{"compound": "UI3Cl", "space_group": "C2/m", "method": "r2SCAN+rVV10", "hole mass within layers [m_e]": 11, "hole density of states mass [m_e]": 4.8, "effective density of valence states at 300 K [per cm³]": 2.6e+20, "distance to the next valence band of its spin [eV]": 0.00, "distance to the valence top of the other spin [eV]": 0.28}
{"compound": "PbMn5Cl12", "space_group": "C2/m", "method": "r2SCAN+U+rVV10", "hole mass within layers [m_e]": 4.8, "hole density of states mass [m_e]": 6.8, "effective density of valence states at 300 K [per cm³]": 4.4e+20, "distance to the next valence band of its spin [eV]": 0.00, "distance to the valence top of the other spin [eV]": 0.12}
{"compound": "NiMn5Br12", "space_group": "C2/m", "method": "r2SCAN+U+rVV10", "hole mass within layers [m_e]": 1.6, "hole density of states mass [m_e]": 3.1, "effective density of valence states at 300 K [per cm³]": 1.4e+20, "distance to the next valence band of its spin [eV]": 0.00, "distance to the valence top of the other spin [eV]": 0.26}
{"compound": "roubaultite (Cu2U3O8(CO3)2(OH)2·4H2O)", "method": "r2SCAN+rVV10", "hole mass within layers [m_e]": 6.9, "hole density of states mass [m_e]": 6.4, "effective density of valence states at 300 K [per cm³]": 4.1e+20, "distance to the next valence band of its spin [eV]": 0.04, "distance to the valence top of the other spin [eV]": 0.19}
{"compound": "C28H16Cu2F8N2O10", "space_group": "P-1", "method": "r2SCAN+rVV10", "hole mass within layers [m_e]": 17, "hole density of states mass [m_e]": 8.8, "effective density of valence states at 300 K [per cm³]": 6.6e+20, "distance to the next valence band of its spin [eV]": 0.05, "distance to the valence top of the other spin [eV]": 0.26}
{"compound": "C8H5CoKO5", "space_group": "C2/c", "method": "r2SCAN+rVV10", "hole mass within layers [m_e]": 5.9, "hole density of states mass [m_e]": 6.9, "effective density of valence states at 300 K [per cm³]": 4.5e+20, "distance to the next valence band of its spin [eV]": 0.00, "distance to the valence top of the other spin [eV]": 0.13}
{"compound": "NpSnBr5", "space_group": "P21/m", "method": "r2SCAN+rVV10", "hole mass within layers [m_e]": 5.8, "hole density of states mass [m_e]": 9.1, "effective density of valence states at 300 K [per cm³]": 6.9e+20, "distance to the next valence band of its spin [eV]": 0.00, "distance to the valence top of the other spin [eV]": 1.07}